Simulation summary

## FeRhPd(110) surface [#129], 5.7 Å thick film
BLYP results
density of states within about 0.2 eV of the Fermi level: 1.148 states/eV per atom
spin polarisation near the Fermi level: -10.86 %
largest spin moment on one atom: 3.106 μB

## Mg<sub>4</sub>IrPtSi<sub>2</sub>(11-20) surface [#187], 4.2 Å thick film
DFT (PBEsol) results
density of states within about 0.2 eV of the Fermi level: 0.567 states/eV per atom